amorphous Ga-Zn mixed oxide with a molar Ga-to-Zn ratio of 1:2, O atom (bonded to 4 Zn; 2.90 Å from the defect) at an O vacancy with one H 2.6 Å away (charge -1; as H on metal; the missing O was bonded to 4 Zn; the metals nearest to the vacant site are Zn at 1.5 Å, Zn at 1.6 Å, Zn at 1.8 Å, Zn at 2.1 Å and Zn at 3.5 Å) by r2SCAN (remark: such values missed their lab check; a learned potential made the glass; metals trap two of the electrons, and in HSE06 such forms are almost never as stable as charge +1) => ¹⁷O C_Q 1.88 MHz, EFG asymmetry parameter η 0.34
amorphous In-Ga-Zn-O (In:Ga:Zn = 2:1:2), Ga atom (bonded to 4 O; 3.81 Å from the defect) at an O vacancy (charge 0; the missing O was bonded to 3 In and 1 Zn; nearest metals In at 1.7 Å, Zn at 1.8 Å, In at 2.1 Å, In at 2.6 Å and Zn at 3.5 Å) by HSE06 on r2SCAN geometries (remark: such values missed their lab check; a learned potential made the glass) => ⁷¹Ga quadrupolar coupling constant C_Q -17.1 MHz
vapor-phase conversion of In(CH3)3 and SiF4 into In(CH3)2F and SiF3CH3 by exchange of ligands by PW6B95-D3(BJ)//ωB97X-D3(BJ) (remark: not checked against measurements) => ΔH of reaction at 298 K 6.0 kJ/mol
hydroxylated anatase TiO2(001) at a terminal OH coverage of 4.7 nm⁻², surface O atom (bonded to Ti, and to Ti of the adsorbate; 0.1 Å above the adsorbate-free surface's top heavy atom; one of 2 alike) beside the adsorbed product of the step (O)2Ti(NMe2)2* + H2O → (O)2Ti(NMe2)(OH)* + HNMe2 (earlier: Ti(NMe2)4 binds at O-H and loses NMe2 as HNMe2, then the grafted group loses NMe2 as HNMe2 to another O-H), adsorbed at an areal density of 0.78/nm² by r2SCAN on r2SCAN+rVV10 geometries (remark: the real surface's full reconstruction is left out; one NMe2 had taken a further hydrogen beforehand, which the equation doesn't show; the product may have lower forms) => ground-state q_Bader(O) -1.10 e, Bader atomic charge q(O) in the core-hole final state, hole charge counted -0.69 e, range of initial-state O 1s core-level shifts among like atoms (max − min) 0.20 eV
amorphous SiO2 with a monoclinic HfO2(001) overlayer, O atom (bonded to 2 Si at 1.64 Å with an angle of 136°; 4.6 Å from the defect's centre; 4.1 Å into the amorphous SiO2 from the other interface) at an O vacancy (charge 0; 6.2 Å into the amorphous SiO2 from the interface) in a stack by HSE06 (remark: one small model of the interface) => ground-state O partial charge from intrinsic atomic orbitals -0.92 e
low quartz (silicon dioxide), defect pair of a Zr dopant on a Si site and a Ga dopant on a Si site (Zr(Si)–Ga(Si)), spin magnetic moments of 1 and 0 μB in charge states 0 and -1, respectively by DD-r2SCAN (remark: the pair isn't bound at some charges) => ε(0/-) − E_v 3.46 eV, E_c − ε(0/-) 7.12 eV
corundum (aluminium oxide), defect pair of a Zr dopant on an Al site and a N dopant on an O site (Zr(Al)–N(O)), charge +1, spin 1/2, about C1 symmetry, nucleus: O with 4 Al at 1.85 to 2.02 Å, 2.62 Å from the atom with the most spin by r2SCAN on HSE06 geometries (remark: in a test radical the isotropic part was over 25% off the all-electron value) => isotropic ¹⁷O hyperfine constant A_iso -17.1 MHz, uniaxial hyperfine constant b of the oxygen-17 nucleus (A∥ = a + 2b) -8.52 MHz
indium(III) phosphide (InP), Bi dopant on an In site (Bi(In)), charge 0, atom: P with 3 In at 2.54 to 2.55 Å and 1 Bi at 2.75 Å, 2.7 Å from the defect by r2SCAN => P Bader charge q (ground state) -0.84 e, shift in the QTAIM atomic charge of P from its value in the defect-free crystal -0.02 e